First-principles data

N on O's site next to N on O's site in rutile SnO2 (P42/mnm) (charge 0, spin 1, about C2h symmetry, nucleus: O with 3 Sn at 2.04 to 2.08 Å, 2.66 Å from the atom with the most spin, mean of 2 alike) was studied in PBEsol on HSE06 geometries, where its isotropic ¹⁷O hyperfine coupling a equals 2.61 MHz, its axial ¹⁷O hyperfine coupling b (A∥ = a + 2b) equals -1.13 MHz, its quadrupole coupling eQVzz/h of ¹⁷O equals 5.96 MHz and its net spin on the atom (in its Voronoi cell) equals 0.007 electrons.
Within r2SCAN on HSE06 geometries, Nb on Hf's site in monoclinic HfO2 (P21/c) (charge 0, spin 1/2, about C1 symmetry, nucleus: O with 1 Nb at 2.04 Å and 2 Hf at 2.04 to 2.14 Å, 2.04 Å from the atom with the most spin) (remark: in a test radical the isotropic part was over 25% off the all-electron value) is found to have an isotropic ¹⁷O hyperfine coupling a of -0.69 MHz and an axial ¹⁷O hyperfine coupling b (A∥ = a + 2b) of -3.75 MHz.
Within r2SCAN on HSE06 geometries, a substitutional zinc impurity at the zirconium site (Zn_Zr) in monoclinic zirconium oxide (charge -1, spin 1/2, about C1 symmetry, nucleus: O with 1 Zn at 2.00 Å and 2 Zr at 2.02 to 2.08 Å, 2.72 Å from the atom with the most spin) (remark: this charge is never the stable one; in a test radical the isotropic part was over 25% off the all-electron value) is found to have an isotropic ¹⁷O hyperfine coupling a of -11.6 MHz and an axial ¹⁷O hyperfine coupling b (A∥ = a + 2b) of -7.02 MHz.
Within r2SCAN on HSE06 geometries, a substitutional chromium impurity at the titanium site (Cr_Ti) in rutile titanium(IV) oxide (P4_2/mnm) (charge +1, spin 1/2, about C1 symmetry, nucleus: O with 1 Cr at 1.84 Å and 2 Ti at 2.00 to 2.07 Å, 1.84 Å from the atom with the most spin) (remark: in a test radical the isotropic part was over 25% off the all-electron value) is found to have an isotropic ¹⁷O hyperfine coupling a of 1.88 MHz and an axial ¹⁷O hyperfine coupling b (A∥ = a + 2b) of -8.23 MHz.
Within DD-PBE0 on HSE06 geometries, Hf on Al's site next to interstitial H in θ-Al2O3 (C2/m) (charge -1, spin 1/2, on the Al site with 6 O at a mean 1.93 Å, about Cs symmetry, nucleus: O with 2 Al at 1.75 Å and 1 Hf at 2.16 Å, 2.16 Å from the atom with the most spin) is found to have an isotropic ¹⁷O hyperfine coupling a of -22.8 MHz, an axial ¹⁷O hyperfine coupling b (A∥ = a + 2b) of -2.53 MHz, a quadrupole coupling eQVzz/h of ¹⁷O of 3.55 MHz and a net spin on the atom (in its Voronoi cell) of 0.026 electrons.
The lanthanum-magnesium pair (La_Hf–Mg_Hf) in hafnium zirconate (HfZrO4) (Pc) (polar orthorhombic phase, Hf and Zr in alternate (001) planes, charge 0, spin 1/2, about C1 symmetry, nucleus: O with 2 Zr at 2.03 to 2.04 Å and 1 La at 2.36 Å, 2.61 Å from the atom with the most spin) was studied in DD-PBE0 on HSE06 geometries (remark: a lower, rearranged state exists), where its isotropic ¹⁷O hyperfine coupling a equals -5.83 MHz, its axial ¹⁷O hyperfine coupling b (A∥ = a + 2b) equals -5.48 MHz, its quadrupole coupling eQVzz/h of ¹⁷O equals 0.97 MHz and its net spin on the atom (in its Voronoi cell) equals 0.031 electrons.
Within HSE06, the lithium-nitrogen pair (Li_Ga–N_O) in monoclinic gallia (charge 0, spin 1/2, on the O site with 3 Ga at a mean 1.91 Å and the Ga site with 6 O at a mean 2.00 Å, about C1 symmetry, nucleus: O with 1 N at 1.36 Å and 1 Ga at 1.96 Å, 1.36 Å from the atom with the most spin) is found to have an isotropic ¹⁷O hyperfine coupling a of -27.1 MHz, an axial ¹⁷O hyperfine coupling b (A∥ = a + 2b) of -41.1 MHz, a quadrupole coupling eQVzz/h of ¹⁷O of -11.3 MHz, a field-gradient asymmetry η of 0.13, a net spin on the atom (in its Voronoi cell) of 0.222 electrons and a net s spin on the atom (in its PAW sphere) of 0.004 electrons.
Within r2SCAN on HSE06 geometries, a substitutional chromium impurity at the germanium site (Cr_Ge) in rutile germanium oxide (charge -1, spin 3/2, about D2h symmetry, nucleus: O with 3 Ge at 1.86 to 1.92 Å, 3.46 Å from the atom with the most spin, mean of 4 alike) (remark: in a test radical the isotropic part was over 25% off the all-electron value) is found to have an isotropic ¹⁷O hyperfine coupling a of -1.31 MHz and an axial ¹⁷O hyperfine coupling b (A∥ = a + 2b) of -0.25 MHz.
The titanium-vacancy pair (Ti_Mg–V_Mg) in rock-salt magnesium monoxide (charge +1, spin 1/2, about Cs symmetry, nucleus: O with 5 Mg at 2.12 to 2.23 Å, with the most spin) was studied in HSE06 (remark: HSE06, which gave the structure, may spread the hole too far), where its isotropic ¹⁷O hyperfine coupling a equals -46.5 MHz, its axial ¹⁷O hyperfine coupling b (A∥ = a + 2b) equals -115 MHz, its quadrupole coupling eQVzz/h of ¹⁷O equals -14.5 MHz, its field-gradient asymmetry η equals 0.01, its net spin on the atom (in its Voronoi cell) equals 0.777 electrons and its net s spin on the atom (in its PAW sphere) equals 0.012 electrons.
Vanadium (V, which isn't a vacancy) on La's site in hexagonal La2O3 (P-3m1) (charge 0, spin 1, about C3v symmetry, nucleus: O with 5 La at 2.43 to 2.80 Å, 3.46 Å from the atom with the most spin, mean of 3 alike) was studied in HSE06, where its isotropic ¹⁷O hyperfine coupling a equals -0.48 MHz, its axial ¹⁷O hyperfine coupling b (A∥ = a + 2b) equals -0.32 MHz, its quadrupole coupling eQVzz/h of ¹⁷O equals 1.22 MHz, its field-gradient asymmetry η equals 0.11, its net spin on the atom (in its Voronoi cell) equals 0.002 electrons and its net p spin on the atom (in its PAW sphere) equals 0.001 electrons.
Within r2SCAN on HSE06 geometries, the boron-sulfur pair (B_Si–S_O) in alpha-quartz silicon(IV) oxide (charge +2, spin 1/2, about C1 symmetry, nucleus: O with 2 Si at 1.60 to 1.65 Å, 2.97 Å from the atom with the most spin) (remark: in a test radical the isotropic part was over 25% off the all-electron value) is found to have an isotropic ¹⁷O hyperfine coupling a of -10.7 MHz and an axial ¹⁷O hyperfine coupling b (A∥ = a + 2b) of -2.40 MHz.
Within DD-PBE0 on HSE06 geometries, O on N's site next to S on N's site in BN (F-43m) (charge +1, spin 1/2, about Cs symmetry, nucleus: O with 3 B at 1.54 to 1.55 Å, part of the defect, 2.11 Å from the atom with the most spin) (remark: this charge is never the stable one) is found to have an isotropic ¹⁷O hyperfine coupling a of -204 MHz, an axial ¹⁷O hyperfine coupling b (A∥ = a + 2b) of -9.63 MHz, a quadrupole coupling eQVzz/h of ¹⁷O of 7.13 MHz and a net spin on the atom (in its Voronoi cell) of 0.079 electrons.
Within HSE06, the aluminum-calcium pair (Al_Y–Ca_Y) in cubic yttrium(III) oxide (Ia-3) (charge 0, spin 1/2, on the Y site with 6 O at a mean 2.28 Å and the Y site with 6 O at a mean 2.28 Å, about C1 symmetry, nucleus: O with 4 Y at 2.23 to 2.35 Å, 2.81 Å from the atom with the most spin) (remark: a lower, rearranged state exists) is found to have an isotropic ¹⁷O hyperfine coupling a of -10.3 MHz, an axial ¹⁷O hyperfine coupling b (A∥ = a + 2b) of -7.90 MHz, a quadrupole coupling eQVzz/h of ¹⁷O of 0.87 MHz, a field-gradient asymmetry η of 0.25, a net spin on the atom (in its Voronoi cell) of 0.043 electrons and a net s spin on the atom (in its PAW sphere) of 0.002 electrons.